DFT results

Within vdW-DF3-opt1, 15R-ZnS (+3.6% uniaxial strain along [11-20]) is found to have a computed lowest direct band-gap energy E_dir of 1.860 eV. When unstrained ZnS (zincblende, F-43m) is measured, the band gap is 3.54 eV (300 K, direct).

Within B3LYP, orthorhombic Al2NP in Pmc21, no. 26 is found to have a computed lowest direct band-gap energy E_dir of 2.169 eV.

Within LMBJ, β-BeO (+1.2% biaxial strain in the (001) plane) is found to have a computed lowest direct band-gap energy E_dir of 9.355 eV. Measurements on unstrained BeO (P63mc) find a band gap of 10.59 eV (ground-state structure, not zinc-blende).

Within DD-r2SCANH, rhombohedral ordered Na0.5Li0.5SrCl3 in R3, no. 146 is found to have a computed lowest direct band-gap energy E_dir of 8.805 eV.

Within mTASK, Mg2VN3 in C2/c is found to have a computed lowest direct band-gap energy E_dir of 1.361 eV.

trigonal K2AgIrH6 in P-3m1, no. 164 was studied in HSE06, where its computed lowest direct band-gap energy E_dir equals 3.839 eV.

Within PBEsol, K4SSe in P4/mmm is found to have a computed lowest direct band-gap energy E_dir of 2.223 eV.

monoclinic Nb2O5 in C2/m, no. 12 (+1.6% uniaxial strain along [100], other dimensions held) was studied in HSE06, where its computed lowest direct band-gap energy E_dir equals 4.095 eV. In the lab, unstrained Nb2O5 (orthorhombic, Pbam) shows a band gap of 3.5 eV.

orthorhombic KLi2F3 in Immm, no. 71 (-1.6% biaxial strain in the (010) plane) was studied in evGW0@PBEsol, where its computed lowest direct band-gap energy E_dir equals 11.85 eV.

tetragonal CsRb2ReO4 in I-4, no. 82 was studied in HSE06, where its computed lowest direct band-gap energy E_dir equals 3.384 eV, its reciprocal of the direction-averaged inverse hole effective mass equals 4.793 m0, its shear modulus (VRH average) equals 11.20 GPa, its Young's modulus (Voigt–Reuss–Hill average) equals 29.59 GPa, its single-crystal elastic constant C11 equals 62.53 GPa and its single-crystal elastic constant C12 equals 21.19 GPa.

Within PBEsol+D3(BJ), perovskite LaLuO3 (+2% uniaxial strain along [100], other dimensions held) is found to have a computed lowest direct band-gap energy E_dir of 4.078 eV. In experiments on unstrained LaLuO3 (perovskite, Pnma), the optical gap is 5.6 eV.

tetragonal KLiZnTe2 in I-4m2, no. 119 was studied in N12-SX, where its computed lowest direct band-gap energy E_dir equals 2.509 eV and its reciprocal of the direction-averaged inverse hole effective mass equals 0.661 m0.